Simulation summary

| formula | system | method | remark | result |
|---|---|---|---|---|
| metathesis reaction SnCl4 + Ga(CH3)3 → Sn(CH3)Cl3 + Ga(CH3)2Cl in the gas phase | - | r2SCAN-D4//ωB97X-D3(BJ) | not checked against measurements | reaction enthalpy at 298 K -84.4 kJ/mol |
| gas-phase reaction of Si(CH3)3(N(CH3)2) with HBr giving SiBr(CH3)3 and HN(CH3)2 | - | r2SCAN-D4//ωB97X-D3(BJ) | - | reaction enthalpy at 298 K -54.4 kJ/mol |
| gas-phase protolysis B(CH3)3 + CH3C(O)OH → B(CH3)2(OC(CH3)(O)) + CH4 | - | ωB97M-V//ωB97X-D3(BJ) | - | reaction enthalpy at 298 K -110.7 kJ/mol; Gibbs energy of reaction at 100 °C and 1 bar -101.5 kJ/mol; Gibbs energy of reaction at 200 °C and 1 bar -99.3 kJ/mol; Gibbs energy of reaction at 300 °C and 1 bar -97.1 kJ/mol; Gibbs energy of reaction at 400 °C and 1 bar -94.9 kJ/mol |
| gas-phase abstraction Mo((CH3)3CN)2(N(CH3)2)2 + OH → Mo((CH3)3CN)2(CH3NCH2)(N(CH3)2) + H2O | - | r2SCAN-D4//ωB97X-D3(BJ) | the same calculation in ωB97M-V missed its lab check on transition metals' reaction enthalpies | reaction enthalpy at 298 K -130.0 kJ/mol |
| the gas-phase reaction cyclo[CH2CH2CHCHCHCHCHCH] → cyclo[CCCH2CH2CHCHCHCH] + H2 | - | rev-vdW-DF2//PBE0-D3(BJ) | not checked against measurements | reaction enthalpy at 298 K 125.2 kJ/mol |
| gas-phase ligand-exchange reaction Ta(N(CH3)2)5 + BH3 → TaH(N(CH3)2)4 + BH2N(CH3)2 | - | ωB97M-V//ωB97X-D3(BJ) | not checked against measurements | reaction enthalpy at 298 K -102.4 kJ/mol; Gibbs energy of reaction at 100 °C and 1 bar -116.4 kJ/mol; Gibbs energy of reaction at 200 °C and 1 bar -119.8 kJ/mol; Gibbs energy of reaction at 300 °C and 1 bar -123.0 kJ/mol; Gibbs energy of reaction at 400 °C and 1 bar -126.1 kJ/mol |
| gas-phase oxidative addition Ir(EtCp) + GeH4 → IrH(EtCp)(GeH3) | - | ωB97M-V//ωB97X-D3(BJ) | this method missed its lab check on transition metals' reaction enthalpies; strong spin-orbit coupling is left out | reaction enthalpy at 298 K -304.9 kJ/mol; Gibbs energy of reaction at 100 °C and 1 bar -243.6 kJ/mol; Gibbs energy of reaction at 200 °C and 1 bar -226.7 kJ/mol; Gibbs energy of reaction at 300 °C and 1 bar -209.8 kJ/mol; Gibbs energy of reaction at 400 °C and 1 bar -193.0 kJ/mol |
| homogeneous gas-phase protolytic reaction between SiH3N(CH3)2 and CH3C(O)OH producing SiH3OC(CH3)(O) and HN(CH3)2 | - | PBE0-D3(BJ)//ωB97X-D3(BJ) | - | reaction enthalpy at 298 K -30.0 kJ/mol |
| homogeneous gas-phase protolytic reaction between VOCl3 and N2H4 producing VO(NH2NH)Cl2 and HCl | - | PW6B95-D3(BJ)//ωB97X-D3(BJ) | the same calculation in ωB97M-V missed its lab check on transition metals' reaction enthalpies | reaction enthalpy at 298 K -16.2 kJ/mol |
| the gas-phase ligand exchange Zr(C2H5)Cl3 + Zn(C2H5)2 → Zr(C2H5)2Cl2 + Zn(C2H5)Cl | - | PW6B95-D3(BJ)//ωB97X-D3(BJ) | not checked against measurements | reaction enthalpy at 298 K 32.0 kJ/mol |
| the gas-phase abstraction Sc(Me-amd)Cp2 + CH3 → Sc(CH3NC(CH2)NCH3)Cp2 + CH4 | Me-amd: N,N'-dimethylacetamidinate | PBE0-D3(BJ)//ωB97X-D3(BJ) | the same calculation in ωB97M-V missed its lab check on transition metals' reaction enthalpies | reaction enthalpy at 298 K -38.4 kJ/mol |
| vapor-phase SiF2 insertion into a bond of W(CH3)6 producing W(SiF2CH3)(CH3)5 | - | ωB97M-V//ωB97X-D3(BJ) | this method missed its lab check on transition metals' reaction enthalpies | reaction enthalpy at 298 K -200.2 kJ/mol; Gibbs energy of reaction at 100 °C and 1 bar -136.6 kJ/mol; Gibbs energy of reaction at 200 °C and 1 bar -118.9 kJ/mol; Gibbs energy of reaction at 300 °C and 1 bar -101.4 kJ/mol; Gibbs energy of reaction at 400 °C and 1 bar -83.9 kJ/mol |
| the gas-phase ligand exchange ScBr3 + SiF4 → ScBr2F + SiBrF3 | - | r2SCAN-D4//ωB97X-D3(BJ) | not checked against measurements | reaction enthalpy at 298 K 45.1 kJ/mol |
| gas-phase protolysis Ti(N(CH3)2)4 + (CH3)2NNH2 → Ti(CH3N(CH3)NH)(N(CH3)2)3 + HN(CH3)2 | - | PBE0-D3(BJ)//ωB97X-D3(BJ) | the same calculation in ωB97M-V missed its lab check on transition metals' reaction enthalpies | reaction enthalpy at 298 K -20.1 kJ/mol |
| vapor-phase GeH2 insertion into a bond of SiCl4 producing GeH2ClSiCl3 | - | ωB97M-V//ωB97X-D3(BJ) | - | reaction enthalpy at 298 K -141.7 kJ/mol; Gibbs energy of reaction at 100 °C and 1 bar -90.5 kJ/mol; Gibbs energy of reaction at 200 °C and 1 bar -75.9 kJ/mol; Gibbs energy of reaction at 300 °C and 1 bar -61.2 kJ/mol; Gibbs energy of reaction at 400 °C and 1 bar -46.6 kJ/mol |
| the gas-phase protolysis Si(NH2)(OCH3)3 + NH3 → Si(NH2)2(OCH3)2 + CH3OH | - | CCSD(T)//ωB97X-D3(BJ) | - | reaction enthalpy at 298 K 46.4 kJ/mol |
| the gas-phase protolysis Co(CH2CHCH2)(CO)3 + (CH3)3CNH2 → Co((CH3)3CNH)(CO)3 + CH3CHCH2 | - | PBE0-D3(BJ)//ωB97X-D3(BJ) | the same calculation in ωB97M-V missed its lab check on transition metals' reaction enthalpies; a ground state's spin is unsure | reaction enthalpy at 298 K 57.8 kJ/mol |
| the gas-phase oxidative addition Rh(Me-amd)(CO)2 + GeH4 → RhH(Me-amd)(GeH3)(CO)2 | Me-amd: N,N'-dimethylacetamidinate | PW6B95-D3(BJ)//ωB97X-D3(BJ) | the same calculation in ωB97M-V missed its lab check on transition metals' reaction enthalpies | reaction enthalpy at 298 K -5.9 kJ/mol |
| gas-phase protolysis Mo(N(CH3)2)4 + (CH3)2NNH2 → Mo(CH3N(CH3)NH)(N(CH3)2)3 + HN(CH3)2 | - | r2SCAN-D4//ωB97X-D3(BJ) | the same calculation in ωB97M-V missed its lab check on transition metals' reaction enthalpies | reaction enthalpy at 298 K -0.6 kJ/mol |
| gas-phase abstraction Rh(EtCp)(CO)2 + H → Rh(cyclo[C(CHCH3)CHCHCHCH])(CO)2 + H2 | - | ωB97M-V//ωB97X-D3(BJ) | this method missed its lab check on transition metals' reaction enthalpies | reaction enthalpy at 298 K -61.7 kJ/mol; Gibbs energy of reaction at 100 °C and 1 bar -71.4 kJ/mol; Gibbs energy of reaction at 200 °C and 1 bar -74.0 kJ/mol; Gibbs energy of reaction at 300 °C and 1 bar -76.7 kJ/mol; Gibbs energy of reaction at 400 °C and 1 bar -79.5 kJ/mol |
| the gas-phase protolysis AlCl2F + HF → AlClF2 + HCl | - | ωB97M-V//ωB97X-D3(BJ) | - | reaction enthalpy at 298 K -24.8 kJ/mol; Gibbs energy of reaction at 100 °C and 1 bar -25.3 kJ/mol; Gibbs energy of reaction at 200 °C and 1 bar -25.5 kJ/mol; Gibbs energy of reaction at 300 °C and 1 bar -25.6 kJ/mol; Gibbs energy of reaction at 400 °C and 1 bar -25.6 kJ/mol |
| the gas-phase abstraction Cu(P(CH3)3)(acac) + CH3 → Cu(CH3C(O)CHC(CH2)O)(P(CH3)3) + CH4 | acac: acetylacetonate | PBE0-D3(BJ)//ωB97X-D3(BJ) | the same calculation in ωB97M-V missed its lab check on transition metals' reaction enthalpies | reaction enthalpy at 298 K -46.4 kJ/mol |
| PtCl2(CO)2 + H2S → PtH(SH)Cl2(CO)2 (gas phase, oxidative addition) | - | ωB97M-V//ωB97X-D3(BJ) | this method missed its lab check on transition metals' reaction enthalpies | reaction enthalpy at 298 K 98.3 kJ/mol; Gibbs energy of reaction at 100 °C and 1 bar 149.6 kJ/mol; Gibbs energy of reaction at 200 °C and 1 bar 163.6 kJ/mol; Gibbs energy of reaction at 300 °C and 1 bar 177.5 kJ/mol; Gibbs energy of reaction at 400 °C and 1 bar 191.2 kJ/mol |
| metathesis reaction HfI4 + TiCl4 → HfClI3 + TiCl3I in the gas phase | - | CCSD(T)//ωB97X-D3(BJ) | not checked against measurements | reaction enthalpy at 298 K -5.9 kJ/mol |
| gas-phase ligand exchange SiH(CH3)3 + Si(CH3)3(N(CH3)2) → SiH(CH3)2(N(CH3)2) + Si(CH3)4 | - | CCSD(T)//ωB97X-D3(BJ) | not checked against measurements | reaction enthalpy at 298 K 1.1 kJ/mol |
| gas-phase ligand exchange Rh(Me-amd)(CO)2 + SiH3N(CH3)2 → Rh(N(CH3)2)(CO)2 + SiH3N(C(CH3)(NCH3))(CH3) | Me-amd: N,N'-dimethylacetamidinate | ωB97M-V//ωB97X-D3(BJ) | not checked against measurements | reaction enthalpy at 298 K 116.9 kJ/mol; Gibbs energy of reaction at 100 °C and 1 bar 115.2 kJ/mol; Gibbs energy of reaction at 200 °C and 1 bar 114.7 kJ/mol; Gibbs energy of reaction at 300 °C and 1 bar 114.2 kJ/mol; Gibbs energy of reaction at 400 °C and 1 bar 113.7 kJ/mol |
| the gas-phase oxidative addition Rh(Me-amd)(CO)2 + CH3CH2I → Rh(Me-amd)(C2H5)I(CO)2 | Me-amd: N,N'-dimethylacetamidinate | PW6B95-D3(BJ)//ωB97X-D3(BJ) | the same calculation in ωB97M-V missed its lab check on transition metals' reaction enthalpies; a species has a lower, rearranged form; the path may end in a higher isomer of the product | reaction enthalpy at 298 K -45.8 kJ/mol |
| the gas-phase ligand exchange Ir(acac)(cod) + AlI3 → Ir(cod)I + Al(acac)I2 | acac: acetylacetonate, cod: 1,5-cyclooctadiene | ωB97M-V//ωB97X-D3(BJ) | not checked against measurements | reaction enthalpy at 298 K -93.1 kJ/mol; Gibbs energy of reaction at 100 °C and 1 bar -99.9 kJ/mol; Gibbs energy of reaction at 200 °C and 1 bar -101.5 kJ/mol; Gibbs energy of reaction at 300 °C and 1 bar -103.0 kJ/mol; Gibbs energy of reaction at 400 °C and 1 bar -104.5 kJ/mol |
| metathesis reaction WH(CH3)5 + BH3 → WH2(CH3)4 + BH2CH3 in the gas phase | - | PW6B95-D3(BJ)//ωB97X-D3(BJ) | not checked against measurements | reaction enthalpy at 298 K -64.5 kJ/mol |
| gas-phase reaction Hf(CH3O)3Cp + SiH(OSiH3)3 → HfH(CH3O)2Cp + Si(OCH3)(OSiH3)3 | second reactant: a molecular model of a hydride; surface modeled: silica | PW6B95-D3(BJ)//ωB97X-D3(BJ) | not checked against measurements | reaction enthalpy at 298 K 36.0 kJ/mol |
| the gas-phase protolysis Al(NH2)2F + NH3 → Al(NH2)3 + HF | - | ωB97M-V//ωB97X-D3(BJ) | - | reaction enthalpy at 298 K 102.5 kJ/mol; Gibbs energy of reaction at 100 °C and 1 bar 104.5 kJ/mol; Gibbs energy of reaction at 200 °C and 1 bar 105.0 kJ/mol; Gibbs energy of reaction at 300 °C and 1 bar 105.2 kJ/mol; Gibbs energy of reaction at 400 °C and 1 bar 105.4 kJ/mol |
| gas-phase ligand exchange SnCl2 + SiH3N(CH3)2 → Sn(N(CH3)2)Cl + SiH3Cl | - | CCSD(T)//ωB97X-D3(BJ) | not checked against measurements | reaction enthalpy at 298 K 21.8 kJ/mol |